First-principles data

Crystal & Space group & Theory & Remark & Energy relative to the composition-weighted average of SrCd6Zn4 and SrCd6Ag4 in their P-6m2 forms [meV per atom] \\
\hline
orthorhombic Ag2Zn2Cd6Sr & No. 38 & vdW-DF-C09 & doubtful & 0.639 \\